{"compound": "Al(CH3)2Cl adsorbed on Al/Co-terminated CoAl(110) precovered with 14.3 Al per nm²", "system": "0.91 nm² cell", "method": "rev-vdW-DF2", "remark": "this method missed its lab check on clean surfaces; it may split as it lands", "adsorption energy E_ads (negative = bound) [eV]": -1.64}
{"compound": "the gas-phase abstraction Ni(dmap)2 + CH3 → Ni(CH3N(CH3)CH2C(CH3)O)(dmap) + CH4", "system": "dmap: 1-dimethylamino-2-propoxide", "method": "transition-state theory with Eckart tunneling on ωB97M-V//ωB97X-D3(BJ)", "remark": "not checked against measurements", "log10 of the bimolecular rate constant in cm³/(molecule·s) at 100 °C (high-pressure limit)": -15.8, "log10 of the bimolecular rate constant in cm³/(molecule·s) at 200 °C (high-pressure limit)": -15.1, "log10 of the bimolecular rate constant in cm³/(molecule·s) at 300 °C (high-pressure limit)": -14.7, "log10 of the bimolecular rate constant in cm³/(molecule·s) at 400 °C (high-pressure limit)": -14.3}
{"compound": "clean Si(111) 2×2 adatom structure", "system": "reaction SnCl4(g) → SnCl3* + Cl* (dissociative adsorption; SnCl3 goes to the Si rest atom and Cl to the Si adatom) at an adatom and the nearest rest atom (bare Si and bare Si), in-plane supercell area of 1.54 nm²", "method": "HSE06-D3(BJ)//r²SCAN+rVV10", "remark": "not checked against measurements", "energy of adsorption of the unreacted species (exothermic taken as negative) [eV]": -1.76, "energy of reaction from isolated reactants to product [eV]": -3.46}
{"compound": "tetragonal molybdenum disilicide", "space_group": "#139", "system": "decohesion at a (001) layer of niobium atoms substituting for molybdenum, C11b-type structure, Nb coverage 2.44 nm⁻² (1 per 4 in-plane primitive cells), neutral supercell, cut across a 1.33 Å interplanar gap, both faces Si-terminated", "method": "r²SCAN+rVV10 on r²SCAN geometries", "remark": "not checked against measurements", "change in the work of rigid separation from the pure host value, per niobium atom [eV]": -0.13, "ideal cleavage strength (rigid separation, estimated at the opening where the r2SCAN stress peaks) [GPa]": 35.6, "relative change in maximum cleavage stress with respect to the pristine crystal, estimated at the separation where the r²SCAN traction peaks [%]": -2.1}